DFT results

According to BEEF-vdW on rev-vdW-DF2 geometries, an ordered monolayer of the amine C10H6F17N (R-NH2 → RNH2*, R = 1H,1H,2H,2H-perfluorodecyl) on clean rutile SnO$_{2}$ (110) surface (remark: this kind of calculation missed its lab check; sensitive to the slab's thickness) has a grafting density giving the lowest per-molecule energy (of 1.86, 2.33 and 3.11) of 2.33 molecules/nm². At the r2SCAN+rVV10 on rev-vdW-DF2 geometries level, an ordered monolayer of the thiol C7H8S (R-SH → RS* + ½ H2, R = benzyl) on bare NiAl(110) (remark: this kind of calculation missed its lab check) shows a preferred areal density based on per-molecule energy (3.46 versus 4.33) of 4.33 molecules/nm². According to optB88-vdW on rev-vdW-DF2 geometries, an ordered monolayer of the carboxylic acid C8H8O2 (R-COOH → RCOO* + H*, R = benzyl, H* on a surface anion) on bare wurtzite ZnO(10$\bar{1}$0) (remark: this kind of calculation missed its lab check) has a grafting density giving the lowest per-molecule energy (of 2.39, 2.98 and 3.98) of 2.39 molecules/nm². According to BEEF-vdW on rev-vdW-DF2 geometries, an ordered monolayer of the carboxylic acid C7HF5O2 (R-COOH → RCOO* + ½ H2, R = pentafluorophenyl) on pristine Ta(110) (remark: this kind of calculation missed its lab check; at one density or more, a carboxylate has bent over, and binds through its carbon too) has a grafting density giving the lowest per-molecule energy (of 3.26, 3.72 and 4.35) of 3.26 molecules/nm². At the r2SCAN+rVV10 on rev-vdW-DF2 geometries level, an ordered monolayer of the phosphonic acid C12H24F3O3P (R-PO(OH)2 → RPO3H* + H*, R = 12,12,12-trifluorododecyl, H* on a surface anion) on bare anatase TiO2(101) (remark: this kind of calculation missed its lab check; at one density or more, protons moved, so the layer isn't quite the equation's product) shows a grafting density giving the lowest per-molecule energy (of 2.58, 3.45 and 3.88) of 2.58 molecules/nm². At the optB88-vdW on rev-vdW-DF2 geometries level, an ordered monolayer of the carboxylic acid C7H6O2 (R-COOH → RCOO* + H*, R = phenyl, H* on a surface anion) on clean β-Ga$_{2}$O$_{3}$(010) (remark: this kind of calculation missed its lab check) shows a grafting density giving the lowest per-molecule energy (of 1.46, 2.91 and 4.37) of 1.46 molecules/nm². At the r2SCAN+rVV10 on rev-vdW-DF2 geometries level, an ordered monolayer of the phosphonic acid C18H39O3P (R-PO(OH)2 → RPO3H* + H*, R = octadecyl, H* on a surface anion) on bare tetragonal SrTiO3(001), TiO2-ended (remark: this kind of calculation missed its lab check) shows a grafting density giving the lowest per-molecule energy (of 2.2, 3.3 and 4.95) of 3.30 molecules/nm². At the rev-vdW-DF2 level, an ordered monolayer of the silanetriol C6H3F5O3Si (O-H* + R-Si(OH)3 → O-Si(OH)2R* + H2O, R = pentafluorophenyl) on 4H-SiC(0001) surface with 1 ML OH (one per outermost Si atom) (remark: this kind of calculation missed its lab check; on the hexagonally stacked one of this polytype's two terraces; the silanes aren't cross-linked) shows a grafting density giving the lowest per-molecule energy (of 3.05, 3.49 and 4.07) of 3.05 molecules/nm². At the BEEF-vdW on rev-vdW-DF2 geometries level, an ordered monolayer of the amine C10H6F17N (R-NH2 → RNH2*, R = 1H,1H,2H,2H-perfluorodecyl) on pristine Ni(111) (remark: this kind of calculation missed its lab check) shows a grafting density giving the lowest per-molecule energy (of 2.4, 2.75 and 3.21) of 2.40 molecules/nm². According to r2SCAN+rVV10 on rev-vdW-DF2 geometries, an ordered monolayer of the carboxylic acid C12H24O3 (R-COOH → RCOO* + ½ H2, R = 11-hydroxyundecyl) on pristine Pt(111) (remark: this kind of calculation missed its lab check) has a grafting density giving the lowest per-molecule energy (of 3.75, 4.28 and 5) of 4.28 molecules/nm².